Calculated properties

- C2H5* fragmentation step giving CH3* + CH2* on an Ir(211) slab: harmonic transition-state theory on optB88-vdW//rev-vdW-DF2 (remark: the same calculation in rev-vdW-DF2 missed its lab check on barriers) log10 of the forward rate constant in s⁻¹ (200 °C) 2.4, log10 of the forward rate constant in s⁻¹ (300 °C) 4.3, log10 of the forward rate constant in s⁻¹ (400 °C) 5.7, log10 of the backward rate constant in s⁻¹ (300 °C, per site at unit coverages) -0.2
- reaction Ru(cymene)(chd)* → Ru(cyclo[C(CH(CH3)2)CHCHC(CH2)CHCH])(chd)* + H* on Ru(0001), chd: 1,3-cyclohexadiene, cymene: p-cymene: r²SCAN+rVV10//rev-vdW-DF2 (remark: this method puts whole depositions too far uphill) reaction energy (each species adsorbed separately) -3.14 eV
- monoclinic HfO2 (No. 14), Lu_{Hf}-Si_{Hf} associate, charge -1, C1 symmetry, local vibrational mode: the highest of 2, mainly a stretch of O-Si: HSE06 at r²SCAN's lattice (remark: its lab check passed, but had no case like this) harmonic wavenumber 965 cm-1
- HfO2/SiO2 on Si(001) (model 2), O atom (bonded to 5 Hf at 2.11 to 2.82 Å; 3.6 Å into the amorphous HfO2 from the SiO2/HfO2 interface nearest the channel's lower face) in a stack: HSE06 (remark: one small model of the interface) intrinsic-atomic-orbital (IAO) charge of O (ground state) -0.84 e